First-principles data

1. a-InGaZnO<sub>4</sub> cooled at a rate of 270 × 10¹² K/s, O atom (bonded to 1 In, 1 Ga and 1 Zn; 3.59 Å from the defect) at interstitial H (charge -1; as a hydroxyl; nearest metals Ga at 2.3 Å, Ga at 2.3 Å, Zn at 2.4 Å, Zn at 2.5 Å and In at 3.2 Å): DFT-r2SCAN (remark: not checked against measurements; a learned potential made the glass; metals trap two of the electrons, and in HSE06 such forms are almost never as stable as charge +1; includes a lasting rearrangement of the glass; without the cell's charged background, about 0.2 eV higher per unit of positive charge; with the core hole its sign may differ) initial-state O 1s binding-energy shift (relative to its element's mean in the defect-free film) -0.23 eV, initial-state O 1s binding-energy shift (relative to the same atom without the defect) -0.17 eV